clean (110) facet of W, reaction [C4H9S]* + TaCl5 → Cl* + [C4H9S]TaCl4 at a full inhibitor layer of butanethiol (bound by BuSH → C4H9S* + ½ H2; 6.1 per nm²), less one molecule per cell,, 1.48 nm² cell, gas at 10 Pa by transition-state theory on optB88-vdW//r2SCAN+rVV10 (remark: not checked against measurements; from a constrained structure, not a true saddle; other bonds change too; the reference layer relaxed to a lower form; the top may be a constrained point on the way into the layer; with estimated vibrations) -> lg of the reactive collision probability at the surface at 400 °C -7.3
(110) face of molybdenum with a half monolayer of atomic oxygen adsorbed in threefold hollow positions (2×1 periodicity), reaction MoCl5 → MoCl4* + Cl*, 1.12 nm² cell, gas at 10 Pa by transition-state theory on optB88-vdW//r2SCAN+rVV10 (remark: r2SCAN+rVV10 missed its lab check on sticking probabilities; a higher saddle may lie on the way; an upper limit; no saddle was found) -> lg of the reactive collision probability at the surface at 250 °C 0.0
bare (100) face of TiN, reaction Ru(tmm)(CO)3 → Ru(tmm)(CO)2* + CO* (Ru(tmm)(CO)3 = tricarbonyl(trimethylenemethane)ruthenium) at a full inhibitor layer of phenylphosphonic acid (bound by PhPO3H2 → PC6H6O3* + ½ H2; 4.5 per nm²), 1.78 nm² cell, gas at 10 Pa by transition-state theory on optB88-vdW//r2SCAN+rVV10 (remark: not checked against measurements; from a constrained structure, not a true saddle; with estimated vibrations) -> lg of the reactive collision probability at the surface at 250 °C -44.8
amorphous Si3N4 slab terminated by F (4.3 per nm²) and NH (4.3 per nm²), reaction Mo(PhEt)2 → Mo(PhEt)* + PhEt (Mo(PhEt)2 = bis(ethylbenzene)molybdenum), 1.16 nm² cell, gas at 10 Pa by transition-state theory on r2SCAN+rVV10 (remark: this method missed its lab check on sticking probabilities; a lower path may exist; a structure isn't fully relaxed; an upper limit; from a constrained structure, not a true saddle; its edge-sharing tetrahedra may be unusually reactive; one patch of a glass that a learned potential made; the slab has a lower form; with estimated vibrations) -> lg of the reactive collision probability at the surface at 250 °C -18.2
amorphous SiO2 with 4.1 OH per nm², reaction [C4H10O3P]* + Mo(PhEt)2 → [C4H10O3P]Mo(PhEt)* + PhEt (Mo(PhEt)2 = bis(ethylbenzene)molybdenum) at a full inhibitor layer of butylphosphonic acid (bound by BuPO3H2 + OH* → PC4H10O3* + H2O; 3.4 per nm²), less one molecule per cell,, 1.45 nm² cell, gas at 10 Pa by transition-state theory on rev-vdW-DF2//r2SCAN+rVV10 (remark: not checked against measurements; no saddle was found; one patch of a glass that a learned potential made; the products lie above the transition state; the slab has a lower form; with estimated vibrations) -> lg of the reactive collision probability at the surface at 250 °C -24.7
amorphous Al2O3 with 7.2 OH per nm², reaction [C6H5N]H* + MoO2(acac)2 → [C6H5N]MoO2(acac)* + Hacac (MoO2(acac)2 = bis(acetylacetonato)dioxomolybdenum) at a full inhibitor layer of aniline (bound by aniline + OH* → C6H6N* + H2O; 4.5 per nm²), 1.11 nm² cell, gas at 10 Pa by transition-state theory on r2SCAN+rVV10 (remark: not checked against measurements; from a constrained structure, not a true saddle; one patch of a glass that a learned potential made; the slab has a lower form; with estimated vibrations) -> lg of the reactive collision probability at the surface at 250 °C -46.4
Si(100)-(2×1), with one NH2 and one H on each dimer, and every NH2 on the same side of the row, reaction N-H* + MoOCl4 → N-MoOCl3* + HCl, 1.18 nm² cell, gas at 10 Pa by transition-state theory on HSE06-D3(BJ)//r2SCAN+rVV10 (remark: r2SCAN+rVV10 missed its lab check on sticking probabilities; the path was followed in a higher electronic state) -> lg of the reactive collision probability at the surface at 250 °C 0.0
amorphous MoO3 with 4.1 OH per nm² (a model of molybdenum's native oxide), carrying the product of O-H* + MoCl5 → O-MoCl4* + HCl (with that O pulled off the surface), reaction MoOCl4* + H2 → MoHOCl3* + HCl, 1.46 nm² cell, gas at 10 Pa by transition-state theory on optB88-vdW//r2SCAN+rVV10 (remark: not checked against measurements; an approximate top, which may be no true saddle; one patch of a glass that a learned potential made; the precursor's own reaction is doubtful; with estimated vibrations) -> lg of the reactive collision probability at the surface at 250 °C -15.3
amorphous HfO2 with 6.7 OH per nm², reaction O-H* + HfCl4 → O-HfCl3* + HCl at a full inhibitor layer of aniline (bound by aniline + OH* → C6H6N* + H2O; 4.2 per nm²), less one molecule per cell,, 1.19 nm² cell, gas at 10 Pa by transition-state theory on optB88-vdW//r2SCAN+rVV10 (remark: not checked against measurements; from a constrained structure, not a true saddle; one patch of a glass that a learned potential made; the top may be a constrained point on the way into the layer; with estimated vibrations) -> lg of the reactive collision probability at the surface at 250 °C -0.4